r²SCAN with HSE06 band edges predicts that the Mo interstitial (Mo(i)) in α-quartz germanium dioxide (P3_121, no. 152) (optimal growth conditions for doping, Mo at -1.06 eV on a chemical-potential scale where the pure element is 0) (remark: a lower state may be missing; not checked against measurements) has an E_form at the VBM (q = +1) of 0.64 eV.

r²SCAN predicts that an O atom (neighbours Ga at 1.84 Å (which has 4 O), In at 2.16 Å (4 O), In at 2.19 Å (6 O), In at 2.44 Å (6 O); 2.66 Å from the defect) at an O vacancy (charge +2; the missing O was bonded to 2 In, 1 Ga and 1 Zn; nearest metals Zn at 2.3 Å, Ga at 2.3 Å, In at 2.4 Å, In at 2.4 Å and Zn at 3.7 Å) in a-InGaZnO4 (cooling rate 3 K/ps) (remark: such values missed their lab check; a learned potential made the glass) has a C_Q(¹⁷O) of -3.09 MHz and an electric-field-gradient (EFG) asymmetry η of 0.15.

ωB97M-V/SMD//B3LYP-D4 predicts that the oxidative attack of aqueous HO2⁻ on the Si–Sn bond of the SiH3–SnH3 cluster model of SiGeSn (reactants plus 3 explicit H2O, etchant conc. 1 M, multistep oxidative route) (remark: this method missed its lab check; no saddle was found, so a constrained structure stands in for it) has an electronic energy of TS2 (Si-Sn bond cleavage) relative to the separated reactants of -35.7 kJ/mol.

PBEsol predicts that the band of the antisymmetric Si-C stretch of CH3 bonded to Si (mixed with the rock of CH3 bonded to Si; skeletal bend at Si bonded to two C and two O; one mode per cell) at the reacting site after the step O-H* + SiMe3(OEt) → O-SiMe2(OEt)* + CH4 on α-cristobalite SiO2(101) with 4.9 single silanols per nm² (1.6 nm² cell) (remark: not checked against measurements; the product may have lower forms; rough, from few k-points) has an I_IR per cell (in-plane, x + y) of 100 km/mol.

RPBE gives atomic Mo adsorbed on the Mo/Si-terminated surface of (110)-oriented C11b MoSi2 (bulk-terminated surface) (remark: the same calculation in r2SCAN missed its lab check on pure metals' adatoms; its lowest form is Mo on Si's site plus Si adatom; uses lower magnetic states in which it wasn't relaxed; this ideal face wouldn't be stable in equilibrium; may not be converged with the cell's size) an E_a of diffusion ∥ [-110], formation energy included, stoichiometric crystal at 300 °C of 3.47 eV and a diffusion activation energy Q = E_f + E_m across [-110], stoichiometric crystal at 300 °C of 3.35 eV.

HSE06-D3(BJ) gives the band of the wag of NH2 bonded to Al (mixed with the rock of NH2 bonded to Al; the higher in wavenumber of 2 such; one mode per cell) at the reacting site after the step N-H* + HfCl4 → N-HfCl3* + HCl on AlN(10-10), with one NH2 on each top Al and one H on each top N (0.9 nm² cell) (remark: not checked against measurements; this method's intensities are noisy here, and weak ones by twofold or more; the product may have lower forms) an IR intensity per cell from the dynamic dipole normal to the surface of 2.2 km/mol.

PBEsol predicts that the band of the symmetric N-H stretch of NH2 bonded to Si (one mode per cell) at the reacting site before the step N-HfCl3* + N2H4 → N-HfCl2(NHNH2)* + HCl (earlier: HfCl4 binds at N-H and loses Cl as HCl) on β-Si3N4(0001) with 6.0 NH2 and 6.0 NH per nm² (1.5 nm² cell) (remark: such values missed their lab check in r2SCAN+rVV10) has a harmonic frequency of 3453 cm-1.

r²SCAN on r²SCAN+rVV10 geometries predicts that reacted F2 (split into 2 × F (on Zn)) on fluorinated wurtzite ZnO(10-10), with 11.9 F per nm² (coverage 0.75 per nm²) (remark: the surface is metastable, as it has a lower form; other products may be lower) has a ΔVL on adsorption with respect to the adsorbate-free substrate of -0.24 eV.

TASK predicts that V_Ge near the Al2O3/Ge(001) interface (Ge side of interface 1 (upper Ge(001) face adjoining Al2O3), depth 7.6 Å, site with 4 Ge neighbors) (remark: one site in one model; not converged with the cell's size; the same calculation in HSE06 missed its lab check) has an effective electron correlation energy, U_eff, of the defect in charge state -1 of 0.19 eV.

HSE06 ΔSCF on r²SCAN+rVV10 geometries predicts that a Si atom (in H2ISi; bonded to 2 H and I, and to F of the surface) of reacted SiH2I2 (split into FH2ISi (with F from the slab, with no bond to the surface) and I (on Ti)) on fluorine-passivated anatase TiO2(101), 5.2 terminal + 5.2 bridging F per nm² (adsorbed at an areal density of 0.86/nm²) (remark: not checked against measurements; other products may be lower) has a Si 2p3/2 binding energy shift with respect to Si bound to 2 H and 2 I atoms in gaseous SiH2I2 of 0.10 eV.

ωB97M-V/C-PCM//B3LYP-D4 gives the aqueous cleavage of the Si-O bond of Si(OH)F2-OSiH3 (a cluster model of SiO2) by H3PO4 (6 further explicit waters, etchant at 1 mol/L, associative path) (remark: this method missed its lab check) a ΔG‡ at 25 °C (maximum rise in G from the reactants or any prior minimum) of 71.6 kJ/mol and a log10 of the per-bond transition state theory rate in s⁻¹ at 25 °C in 1 M etchant of 0.3.

HSE06 gives V_N near the SiO2/GaN(1-100) interface (d = 1.7 Å from interface 1 into GaN, NN: 4 Ga) (remark: one site in one model; the defect moves or rebonds away from this site; its rebonding leaves an atom further out short of a bond; this method missed its lab check) an effective electron correlation energy, U_eff, of the defect in charge state +1 of 3.75 eV.

RPBE on r²SCAN geometries gives the Mo interstitial (Mo(i)) in iridium oxide (P4_2/mnm, no. 136) (remark: not checked against measurements) a solution energy of Mo relative to bulk Mo of 2.50 eV.

HSE06 on r²SCAN geometries gives an In atom (bonded to 6 O at 2.11 to 2.59 Å) in amorphous InGaZnO_x (In/Ga/Zn molar ratio 3/2/1) (pristine structure from quench run 6) (remark: such values missed their lab check, which had only other elements; a learned potential made the glass) a quadrupole coupling constant C_Q of ¹¹⁵In of 188 MHz.

ωB97M-V//ωB97X-D3(BJ) predicts that the reactant complex of the gas-phase oxidative addition Ru(Me-amd)2(CO) + Si2H6 → Ru(Me-amd)2(SiH3)2(CO) (singlet; Me-amd: N,N'-dimethylacetamidinate) (remark: not checked against measurements) has a ΔH(298 K) relative to separated reactants of -104.3 kJ/mol.

r²SCAN-D4/SMD//B3LYP-D4 predicts that aqueous scission of the Si-Si bond in SiH-Si by HF2⁻ together with NH4⁺ at the corner of a 10-atom silicon cage terminated with H, a cluster model of Si (111) (3 additional explicit water molecules, 1 M preassociated etchant, associative pathway) (remark: this method missed its lab check; rough, as its top isn't a saddle) has a ΔG‡ at 25 °C (maximum rise in G from the reactants or any prior minimum) of 122.1 kJ/mol and a base-10 logarithm of the per-bond Eyring rate in s⁻¹ at 25 °C and a pre-associated etchant concentration of 1 mol L⁻¹ of -8.6.

r²SCAN molecular dynamics gives the recoil ejection of S from the surface of O-modified monolayer MoS2 (5.7 O/nm²) (kick along the outward normal to the S atom, which has 2 S-Mo and 1 S-S bonds to the surface and lies 4.55 Å below the highest atom, 1.40 nm² cell at 0 K, one trajectory after a recoil of 6.802 eV) an increase in potential energy at t = 96.85 fs of 4.18 eV, an increase in potential energy at t = 117.7 fs of 4.07 eV and an increase in potential energy at t = 138.7 fs of 4.35 eV.

rev-vdW-DF2 predicts that an ordered monolayer of the thiol C6HF5S (R-SH → RS* + ½ H2, R = pentafluorophenyl) on clean (110) facet of RuAl (molecular coverage 2.66 nm⁻², 1 per periodic cell) (remark: r2SCAN+rVV10's magnetism here may be an artefact; a packing with broken molecules is lower, so the layer may not last) has an average number of bonds anchoring the adsorbate to the surface of 2 per molecule and a mean bonding distance between sulfur in the molecule and ruthenium in the surface of 2.34 angstrom.

r²SCAN gives an O atom (bonded to 1 In and 2 Ga; 3.75 Å from the defect) at an O vacancy with one H 3.0 Å away (charge -1; as H on metal; the missing O was bonded to 3 Ga; the metals nearest to the vacant site are Ga at 1.4 Å, Ga at 1.7 Å, Ga at 2.2 Å, Ga at 3.5 Å and Ga at 3.5 Å) in amorphous InGaO_x (In/Ga = 1/5) (remark: not checked against measurements; a learned potential made the glass; metals trap two of the electrons, and in HSE06 such forms are almost never as stable as charge +1; includes a lasting rearrangement of the glass; without the cell's charged background, about 0.2 eV higher per unit of positive charge; with the core hole its sign may differ) a ΔE_B(O 1s, initial state) with respect to the pristine-film O average of 0.45 eV and an initial-state oxygen 1s core-electron binding energy minus that of the same atom without the defect of 0.49 eV.

HSE06 on r²SCAN geometries gives an In atom (bonded to 6 O; 2.79 Å from the defect) at interstitial H (charge -1; as a hydroxyl; nearest metals Ga at 2.3 Å, In at 2.6 Å, In at 2.8 Å, In at 2.8 Å and Ga at 3.0 Å) in amorphous InGaZnO_x (In/Ga/Zn molar ratio 3/1/2) (remark: such values missed their lab check, which had only other elements; a learned potential made the glass; it may ionize in a larger cell; metals trap two of the electrons, and in HSE06 such forms are almost never as stable as charge +1) a quadrupole coupling constant C_Q of ¹¹⁵In of -103 MHz.

HSE06 gives a Ge dangling bond (backed by three O) after F addition, near the GeO2/Ge(111) interface (depth in a-GeO2 = 5.9 Å, relative to interface 2) (remark: one site in one model; its depth differs with its charge; the site was built around H, so may be tight; a lower structure may be missing; not checked against measurements) a ΔE_rxn for passivation (ref. molecular F2, E_F at Ge midgap, neg. = exothermic) of -4.33 eV and an energy of the passivation reaction consuming HF and liberating 1/2 H2, for a Fermi level in the middle of the Ge gap (negative values exothermic) of -1.43 eV.

r²SCAN+rVV10 predicts that an C atom replacing Si at the coincident-lattice interface between orthorhombic Pnma NiSi(010) and two graphene layers (one solute atom in 1.13 nm², cells matched 4:21 at the surfaces, in-plane twist 12.6°, graphene strains 2.4% and 1%) (remark: not checked against measurements; an idealized interface, with no sites tried inside the graphene; a lower, rearranged form isn't counted) has a free surface segregation energy, bulk NiSi substitutional site → NiSi fracture surface (negative when surface-bound) of -1.58 eV.

ωB97M-V/SMD//B3LYP-D4 gives the cleavage of the Zr–O bond of the zirconium silicate cluster model Zr(OSiH3)2(OH)-OSiH3 by OH⁻ in water (hydrolysis reaction, 3 additional explicit waters, etchant concentration 1 mol/L) (remark: this method missed its lab check; the vibrations don't confirm a saddle; the metal has fewer neighbors than in many solids, so may react far more easily than its film; the metal may hold too few waters; ωB97M-V's barriers on metals are below measured ones; forms with a further bridge, which can be much lower, were left out) a ΔG‡ at 25 °C (maximum rise in G from the reactants or any prior minimum) of 53.6 kJ/mol and a log10 of the per-bond transition state theory rate in s⁻¹ at 25 °C in 1 M etchant of 3.4.

optB88-vdW//rev-vdW-DF2 predicts that SiH2Cl2 adsorbed on Si-terminated CoSi2(111) with 4.0 Cp groups per nm² adsorbed beforehand (simulation cell of 1.49 nm² in the surface plane) (remark: the same calculation in rev-vdW-DF2 missed its lab check on clean surfaces; the layer has a lower arrangement that the search missed; the clean surface's cell may differ in width) has a ΔΔE_ads vs. clean surface (positive = weaker binding) of -0.13 eV.